DFT results

compound & space group & method & remark & mixing enthalpy with respect to P4/mmm Pt$_2$AgGa and P4/mmm Pd$_2$AgGa [meV/atom] \\
\hline
AgGaPdPt & I4/mmm & LDA & doubtful: it includes the strain energy of another functional's geometry & -12.69 \\